DFT results

Compound  Space group  System  Method  Remark  Result
BiAgTe2  R-3m  neutral vacancy on the Te sublattice, 28-atom simulation cell, with respect to the elemental phases  MS-PBEl  doubtful: it includes the strain energy of another functional's geometry  formation energy E_f 1.52 eV
Na6OTe2  P-3m1  -  RS-DDH  -  computed maximum bandgap in the neighbourhood of the Fermi energy 2.780 eV; computed highest occupied to lowest unoccupied eigenvalue gap 2.780 eV
AlMoNbTi  P4mm  Hg on the Al site, 1 out of 8  TM  -  near-Fermi-level density of states (DOS, window half-width ≈ 0.4 eV) 0.597 states/eV per atom
Al5CuRh6(010)  Cmmm  6.3 Å thick layer  r²SCAN  -  specific surface energy 2.27 J/m^2
In4CuMn3  I4/mmm  -  BEEF-vdW  not the ground state  near-Fermi-level density of states (DOS, window half-width ≈ 0.4 eV) 0.617 states/eV per atom; spin polarization around the Fermi energy -38.20 %; largest local magnetic moment (spin contribution) 3.369 μ_B
Ga2In6As4SbP3  Fmm2  -  MACE-MPA-0 (machine-learned potential)  -  longitudinal sound velocity vl (polycrystalline) 4.260 km/s; shear sound speed (polycrystalline) 2.239 km/s; Debye characteristic temperature from elastic data 246.4 K
Ca6O5F  C2/m  (010) surface, 5.1 Å film  r2SCAN+D3(BJ)  -  computed electronic band gap 0.00 eV
Pt9Pd2Au  P4/mmm  neutral Pt vacancy (site 2 of 4), 24-atom cell  SCAN+rVV10  -  near-Fermi-level density of states (DOS, window half-width ≈ 0.4 eV) 1.280 states/eV per atom